Ir6RuTi (#123)
functional: r2SCAN
volume: 14.2 Å³ per atom